At the rev-vdW-DF2 level, the surface reaction CH3C(C)C(CH3)CHO* + O* ⟶ CH3C(C)C(CH3)CO* + OH* on the Ru(10-15) slab shows a C-H distance in the transition state (breaking bond) of 1.36 Å, a H-O distance in the transition state (forming bond) of 1.25 Å, a magnitude of the transition state's imaginary frequency (rigid slab) of 1383 cm-1, a net Bader charge on the adsorbate in the transition state of -1.70 e and a zero-point correction to the forward barrier of -0.11 eV.